| crystal | symmetry | case | method | remark | result |
|---|---|---|---|---|---|
| Zr2MoGe6 | C222 | neutral Mo-on-Zr antisite, 36-atom cell, from the pure elements | TM | doubtful: it includes the strain energy of another functional's geometry | E_form 1.52 eV |
| tetragonal AlPt3 | P4/mbm, tetragonal | Na on the Pt site (site 3 of 3), 8.33% Na substitution | DFT-r2SCAN | - | length of lattice vector a 5.469 Å; unit-cell edge length c 7.967 Å; relative variation of the volume per atom 0.975 % |
| CSbTi2 | R-3m, rhombohedral | (11-20) slab, 9.6 Å thick film | vdW-DF-cx | - | WF 4.10 eV |
| Al2Mn | Fddd, orthorhombic | neutral Al monovacancy, supercell of 24 atoms, under aluminum-rich conditions | PET-OMat-S (machine-learned potential) | - | E_form 1.97 eV |
| P2PdS6 | C2, monoclinic | 2D form, 2 layers thick | HSE06+D3 | - | calculated direct band gap 1.718 eV; harmonic mean of the directional hole effective masses 0.581 m₀ |
| CdHg4Te8Zn3 | Cmm2, orthorhombic | Cu on the Zn site (site 2 of 2), 1-in-6 replacement | DFT-HSE06 | - | calculated largest eigenvalue gap in the neighborhood of the Fermi level 0.769 eV; calculated energy gap between occupied and unoccupied states 0.000 eV |
| Al5Cu7Zr | Cm, monoclinic | neutral antisite Zr on the Al sublattice (next to 5 Al, 8 Cu and 1 Zr), relative to the pure elements, supercell of 26 atoms | r²SCAN-L | doubtful: it includes the strain energy of another functional's geometry | E_form 0.89 eV |
| AuPd2InSn2 | P-3m1 | (11-20) surface, 6.8 Å film | DFT-HSE06 | - | density of states within about 0.2 eV of the Fermi energy 0.330 states/eV per atom |